compound; space group; system; functional; remark; result
gaseous HfCl3(NCO); -; name: trichloro(isocyanato)hafnium; ωB97X-D3(BJ); -; "Hirshfeld charge on Hf 0.75 e; Hirshfeld net atomic charge on each chlorine -0.17 e; Hirshfeld charge on the isocyanato ligand -0.23 e"
tantalum(III) nitride (TaN); No. 187; WC-type structure, in shear on (0001) along [1-100], other stresses relaxed; DFT (r2SCAN); -; "interatomic distance of the most elongated Ta-N neighbor pair at 15.9% applied shear strain 2.535 angstrom; interatomic distance of the most elongated Ta-N neighbor pair at 17.5% applied shear strain 2.593 angstrom; interatomic distance of the most elongated Ta-N neighbor pair at 19.2% applied shear strain 2.654 angstrom; interatomic distance of the most elongated Ta-N neighbor pair at 21% applied shear strain 2.717 angstrom"
an O vacancy with added F near the interface of amorphous Al2O3 on amorphous InGaZnO4; -; 6.4 Å into the amorphous InGaZnO4 from interface 1; hybrid DFT (HSE06); "one site in one model; not checked against measurements"; energy released on binding a free F atom, with the defect in charge state +1 both before and after 5.02 eV
aluminium arsenide (AlAs); -; substitutional Au on the Al site (Au_Al); DFT (r2SCAN); -; "Bader charge of the Au atom in charge state -1 -0.26 e; Bader charge of the Au atom in charge state -2 -0.32 e"
S replacing Mo at the (114)[1-10] STGB in C11b MoSi2; -; substituting on the most compressed Mo site, one solute atom per 0.81 nm²; DFT (r2SCAN); "not checked against measurements; the solute relaxes over 1 Å off that site"; bulk-to-segregation-site energy difference for the solute, substitutional in bulk MoSi2 as reference (negative = exothermic segregation) -0.64 eV
α-cristobalite SiO2(101) with 4.9 single silanols per nm²; -; "band of the bend of CH bonded to two C and Ru (mixed with the C-C stretch of CH bonded to two C and Ru; the 4th highest in wavenumber of 5 such; 2 modes per cell) at the reacting site after the step O-H* + Ru(EtCp)(dmpd) → O-Ru(EtCp)* + Hdmpd (dmpd = 2,4-dimethylpentadienyl), 1.6 nm² cell"; r2SCAN+rVV10; "not checked against measurements; the product may have lower forms"; IR band intensity per simulation cell (electric field along the surface normal) 42 km/mol
pristine Co(0001); -; ordered monolayer of the carboxylic acid C3H6O2 (R-COOH → RCOO* + ½ H2, R = ethyl), 3.81 molecules per nm², 1 per cell; rev-vdW-DF2; "this kind of calculation missed its lab check; such changes were mostly too negative"; coating-induced work function change -1.44 eV
P6_3mc GaN; -; (0001) film at +1% biaxial strain; r2SCAN+rVV10; this method missed its lab check; "ε∞,⊥ 5.47; ε∞ (E ∥ c) 5.55"
vacancy of Pd in free-standing monolayer PdS2 (pentagonal); -; -; dielectric-dependent range-separated hybrid r2SCAN; such values missed their lab check; "(1+/0) defect level above the top of the valence band 0.30 eV; donor ionization energy (1+/0) 2.46 eV; (+1/0) charge transition level relative to the vacuum level -6.23 eV; acceptor ionization energy (0/1-) 1.53 eV; (0/1-) defect level below the bottom of the conduction band 1.23 eV; (0/-1) charge transition level relative to the vacuum level -5.00 eV"
amorphous InGaZnO4 with 6.9 OH per nm²; -; "surface O atom (bonded to Zn and Ga, and to Ta of the adsorbate; 0.2 Å below the adsorbate-free surface's top heavy atom) beside reacted Ta(NMe2)5 (turned into C10H31N5Ta (with H from the slab, on Ga and O)), coverage 0.86 per nm²"; PBEsol ΔSCF on r2SCAN+rVV10 geometries; "its lab check passed, but had no case like this; one small patch, and a learned potential made the glass; the surface is metastable, as it has a lower form; other products may be lower"; "oxygen 1s ionisation energy referred to the adsorbate-free surface's vacuum level after calibration against a single measured line 534.98 eV; O 1s relative binding energy (substrate line set to zero) 0.34 eV"
SiH3OC(CH3)(CHC(CH3)(O)) surface species on Si-terminated CoSi2(111); -; -; detailed balance with unit sticking on optB88-vdW//rev-vdW-DF2; "the same calculation in rev-vdW-DF2 missed its lab check on binding energies; a lower, chelated state may have been missed"; "desorption rate constant at 200 °C, log10(k/s⁻¹) 5.9; desorption rate constant at 300 °C, log10(k/s⁻¹) 8.2; desorption rate constant at 400 °C, log10(k/s⁻¹) 9.7"
gas-phase reaction Si(OMe)3(OCH2CF3) → Si(OMe)3 + OCH2CF3; -; -; PBE0-D3(BJ); -; "Si-O bond distance to the departing ligand in the reactant complex 1.637 angstrom; total Wiberg-Mayer bond order to the dissociating ligand 0.73; relaxed force constant of the dissociating bond 467 N/m; Σq_Bader over the atoms of the leaving ligand, reactant state -0.83 e; vertical electronic dissociation energy (unrelaxed fragments) 525 kJ/mol"
Si(100)-(2×1):H with H–Si–Si–H dimers; -; "Si atom (in SiH2; bonded to 2 H, and to 2 Si of the surface) of reacted SiH2 (inserted into a surface Si-Si bond), coverage 0.85 per nm²"; PBEsol ΔSCF on r2SCAN+rVV10 geometries; "its lab check passed, but had no case like this; other products may be lower"; "silicon 2p3/2 ionisation energy referred to the adsorbate-free surface's vacuum level after calibration against a single measured line 104.49 eV; Si 2p3/2 relative binding energy (substrate line set to zero) 0.50 eV"
interstitial H at the (103)[010] symmetric tilt grain boundary in C11b WSi2; -; one solute atom per 1.00 nm²; RPBE; not checked against measurements; Rice-Wang strengthening energy per solute atom (positive = strengthening, negative = embrittling), solute in its most stable site on either fracture surface -1.54 eV
monoclinic hafnium dioxide; No. 14; substitutional Al on the Hf site (Al_Hf), charge -1, C1 symmetry; DFT (r2SCAN); -; "average distance between the defect Al atom and 2 neighboring O atoms 1.891 angstrom; net spin magnetic moment 0 μ_B"
CH/Ru(10-15); -; -; rev-vdW-DF2; -; "shortest C-Ru distance (adsorbate C, surface Ru) 2.13 angstrom; d_C–H of the adsorbed species 1.11 angstrom"
second transition state in the aqueous cleavage of the B-O bond of B(OH)2-OSi(OH)3 (a cluster model of borosilicate glass) by F⁻ with NH4⁺; -; "3 further explicit waters, etchant at 1 mol/L, its parts already together, associative path; at this point: B-O breaks"; B3LYP-D4/C-PCM; -; "length of the B–O bond to the leaving group 2.301 angstrom; imaginary frequency (absolute value) 125 cm-1"
gadolinium-doped wurtzite AlN (33.3% of cation sites); -; stress-free, one quasi-random Al32Gd16N48 cell, uniform polarization reversal through the layered hexagonal structure; r2SCAN+rVV10; -; "ferroelectric polarization Ps along c, half of the total reversal 2P_s 108.2 μC cm⁻²; mean displacement of the anion sublattice relative to the cation sublattice 1.154 angstrom; average effective charge carried by an anion during switching -2.98 e"
Al3Lu; Pm-3m; randomly placed Lu atoms on Al sites, 5.8 per 100 lattice sites, or 8% of the Al sites; DFT (PBEsol); -; "root-mean-square displacement of atoms from their ideal lattice positions 0.16 angstrom; largest principal strain against the perfect crystal at equal volume (in any cell, uncertain by up to 2 points) 0.4 %"
aqueous [Pt(OH)2(H2O)2] complex; -; square planar, singlet; ωB97M-V/SMD//B3LYP-D4 with no outer waters; -; "intrinsic atomic orbital partial charge on platinum 0.84 e; IAO group charge averaged over the water ligands 0.18 e; average OH ligand charge (IAO) -0.60 e; intrinsic atomic orbital (IAO) charge of the most positive hydrogen 0.446 e"
nitrogen vacancy near the Al2O3/GaN(0001) interface; -; 4.1 Å into the GaN from interface 1, the Ga face, (0001), of GaN against Al2O3, at a site bonded to 4 Ga; DFT (r2SCAN); "one site in one model; shallow levels aren't counted"; "q(EF = E_VBM), GaN 1 e; charge state with the lowest formation energy for EF at the CBM of GaN 0.00 e"
HfO2:Ca (6.25 cat%) in the monoclinic P21/c phase with compensating V_O on 3.12% of sites; -; clamped to the polar phase's (001) plane at -2% biaxial strain, in its own lowest orientation, one quasi-random Hf30Ca2O62 cell; DFT (PBEsol); not checked against measurements; "average low-frequency dielectric constant at constant strain 17.0; static κ normal to the film at fixed strain, long axis out-of-plane, 2-fold axis in-plane 15.0; mean electronic dielectric constant 4.86; minimum principal value of the static relative permittivity tensor at fixed strain 14.7; intermediate principal static dielectric constant at constant strain 17.8; highest principal component of the static clamped-strain permittivity 18.4"
cleavage of CH4* into CH3* and H* on Rh(111) with 6.0 CH3 per nm² preadsorbed; -; 1.01 nm² cell; harmonic transition-state theory on optB88-vdW//rev-vdW-DF2; "the same calculation in rev-vdW-DF2 missed its lab check on clean surfaces' barriers; the search may have missed a lower arrangement of the layer"; "lg(k_fwd/s⁻¹) at 200 °C 4.3; lg(k_fwd/s⁻¹) at 300 °C 5.3; lg(k_fwd/s⁻¹) at 400 °C 6.1; log10 of the backward rate constant in site⁻¹ s⁻¹ at 300 °C and unit coverages 9.6; log10 of the reactive uptake coefficient at 300 °C, excluding site blocking by the layer -5.2"
reaction cyclo[CH2CH2CH2CHCHCH]* → chd* + H* on Si-terminated Mo3Si(110); -; chd: 1,3-cyclohexadiene; r2SCAN+rVV10//rev-vdW-DF2; not checked against measurements; ΔE of reaction with adsorbates at infinite separation 0.47 eV
gas-phase reaction Pb(OMe)2 → PbH(OMe) + HCHO; -; -; ωB97M-V; "not checked against measurements; the saddle lies below the separated products"; "enthalpy of activation at 298 K (one step) 122.7 kJ/mol; Gibbs activation energy of the one-step reaction at 298 K and 1 bar 125 kJ/mol; Gibbs activation energy of the one-step reaction at 500 K and 1 bar 126 kJ/mol; Gibbs activation energy of the one-step reaction at 700 K and 1 bar 126 kJ/mol; single-step entropy of the transition state relative to the reactants at 298 K and 1 bar -9 J/(mol K)"
SiH3N(CH3)2(ads) → N(CH3)2(ads) + SiH3(ads) on mixed-terminated (Co/Si) CoSi(100); -; -; r2SCAN+rVV10//rev-vdW-DF2; "the same calculation in rev-vdW-DF2 missed its lab check; it probably has a faster way to split; the slab's lower magnetic state isn't used"; "activation energy from the adsorbed reactant 1.12 eV; transition-state energy relative to the gas-phase reactant -1.23 eV"
Pca2₁ ZrO2 with Sc on 3.12% and Ta on 3.12% of the cation sites; -; stress-free, one quasi-random Zr30ScTaO64 cell, uniform polarization reversal with the polar and spacer layers swapping roles; DFT (r2SCAN); "not checked against measurements; another path to the same state is lower"; polarisation switching barrier 70.4 meV per formula unit
intermediate of the gas-phase ligand exchange Ir(MeCp)(cod) + AlH3 → IrH(cod) + AlH2(MeCp); -; "singlet, with both the old and the new bonds; cod: 1,5-cyclooctadiene"; ωB97X-D3(BJ); -; "entropy with respect to the infinitely separated reactants (298 K, 1 bar) -167.5 J/(mol K); Ir···Al separation in the additional bonding contact between the reactants 2.42 angstrom; Mayer bond order (MBO) of the additional Ir–Al bond linking the reactants 0.59; Ir···H separation in the additional bonding contact between the reactants 1.74 angstrom; Mayer bond order (MBO) of the additional Ir–H bond linking the reactants 0.46; total Hirshfeld charge of the reactant 1 fragment -0.13 e"
the gas-phase oxidative addition Ru(chd)(CO)2 + SiH2Cl2 → Ru(SiH2Cl)(chd)Cl(CO)2; -; chd: 1,3-cyclohexadiene; ωB97M-V//ωB97X-D3(BJ); this method missed its lab check on transition metals' reaction enthalpies; "reaction enthalpy ΔHr (298 K) -62.3 kJ/mol; Gibbs free energy of reaction at 100 °C and 1 bar 3.5 kJ/mol; Gibbs free energy of reaction at 200 °C and 1 bar 21.5 kJ/mol; Gibbs free energy of reaction at 300 °C and 1 bar 39.3 kJ/mol; Gibbs free energy of reaction at 400 °C and 1 bar 57.0 kJ/mol"
Hf0.5Zr0.5O2:Ni (9.38 cat%) in the monoclinic P21/c phase with compensating V_O on 4.69% of sites; -; stress-free, one quasi-random Zr15Hf14Ni3O61 cell; r2SCAN+rVV10; not checked against measurements; "smallest pseudocubic lattice constant 5.125 angstrom; median of the three pseudocubic lattice parameters 5.161 angstrom; longest cell edge in the pseudocubic setting 5.294 angstrom"
the gas-phase ion-pair formation e⁻ + MoO2Et → Mo(O)Et⁺ (rearranged) + O⁻ + e⁻; -; -; CCSD(T)//ωB97X-D3(BJ); "not checked against measurements; some of this molecule's thresholds have a large triples correction; a ground state's spin is unsure"; thermodynamic threshold energy at 0 K 12.66 eV
MFM capacitor at V = 0 (film: Pca21 Hf0.5Zr0.5O2 (111), both electrodes: Ru (0001)); -; 6 cation planes thick, ordered alloy, hcp Ru strained to fit the film, abrupt single-domain model, polarization counted from cubic fluorite, with Y in place of all the outermost cations and 1/2 O removed for each outermost cation at its top interface; PBEsol on r2SCAN+rVV10 geometries; "not checked against measurements; such voltages were far off in lab checks, mostly with the wrong sign"; built-in voltage (ΦBn,top − ΦBn,bottom)/q at D = 0 0.42 V